Calculated properties

Formula; Symmetry; System; Functional; Remark; Valence band maximum below the vacuum level [eV]
GaInSSe; R3m, No. 160; two-dimensional (2D) nanosheet, number of layers: 3; PBE+D3(BJ); doubtful; 6.15